Simulation summary

rVV10 gives FeNb₂S₆ (Cm) (+0.8% [010] uniaxial strain) a volume of 18.8 Å³/atom.
PBEsol gives TaVN2 (P-3m1) a formation energy of -1.18 eV/atom.
TASK gives NaLiZnS₂ (P3m1) ((0001) plane strained biaxially by +1.5%) a hole mass (harmonic mean over directions) of 0.996 m_e.
PBEsol predicts that In₄GaB₂P₇ (Imm2) ((010) plane strained biaxially by +2%) has a median energy of the optical transitions of 3.792 eV, an energy relative to the unstrained cell of 7.072 meV/atom and a mean in-plane stress, positive in tension of 2.856 GPa.
SevenNet-0 (machine-learned potential) predicts that LiNdSe₂ (R3̄m) has a formation energy of -1.67 eV/atom.
r2SCAN+SOC predicts that TaAu₃ (I4/mmm) has a volume of 17.1 Å³/atom.
evGW0@r2SCAN predicts that Fe₂As₂N₃Br₃ (P1) (with the lattice vectors of Fe₂P₂N₃Br₃) has a calculated smallest direct gap of 1.923 eV.
RPA@PBEsol predicts that CoRhAl (F-43m) (remark: doubtful: it includes the strain energy of another functional's geometry) has a formation energy of -0.08 eV/atom.
SCAN predicts that AgCdF3 (Pm-3m) has a volume of 16.2 Å³/atom.
HSE06 gives chalcopyrite silver indium telluride (pressure: 3 GPa) a calculated smallest direct gap of 1.138 eV. Experimentally, AgInTe2 (I-42d) at ambient pressure has a smallest direct gap of 1.12 eV (300 K, absorption).
r²SCAN gives Zr₄NiGaN₂ (P6̄m2) (with the lattice vectors of Ti₄NiGaN₂) a mean distance to the nearest neighbour of 2.258 Å and a mean distance from the Zr site to its 3 nearest neighbours of 2.146 Å.
LDA predicts that Cd5Zn2Se2Te5 (R3m) (remark: doubtful: it includes the strain energy of another functional's geometry) has a formation energy of -0.31 eV/atom.